the aqueous cleavage of the Si-O bond of Si(CH2OH)(OH)2-OSiH3 (a cluster model of a low-k film or a silane's monolayer) by F⁻, 3 further explicit waters, etchant at 1 mol/L, associative path | ωB97M-V/C-PCM//B3LYP-D4 (remark: this method missed its lab check) | reactant-complex free energy at 25 °C, referenced to the free reactants 6.2 kJ/mol | ΔG of TS1 for Si-F bond formation at 25 °C with respect to the separate reactants 28.2 kJ/mol | relative Gibbs energy of the intermediate adduct (25 °C, separated reactants taken as zero) 13.4 kJ/mol | G(TS2) − G(separated reactants) for the Si–O bond-breaking step at 25 °C 50.4 kJ/mol | relative free energy of the product complex (PC) at 25 °C, with the sum of the isolated reactants set to zero 22.3 kJ/mol